Calculated properties

With r2SCAN, we obtain for Ge<sub>4</sub>SnC<sub>3</sub> (P3m1, No. 156) a density of states within about 0.2 eV of the Fermi energy of 0.211 states/eV per atom.